Calculations on a (11$\bar{2}$0) slab of HgAsP [P3m1, #156] (7.0 Å film) with HISS yield a calculated bandgap of 0.45 eV.
With HSE06, we obtain for a (100) slab of RuNiLaBaO$_{6}$ [I$\bar{4}$, #82] (8.3 Å film) a calculated bandgap of 2.10 eV.
With PBEsol, we obtain for a (110) slab of BiAuMgTe$_{3}$ [P2$_{1}$/m, #11] (7.8 Å film) a calculated bandgap of 0.98 eV.
Calculations on ScBi3Se6 [P21/m] with PBEsol yield a calculated bandgap of 0.61 eV.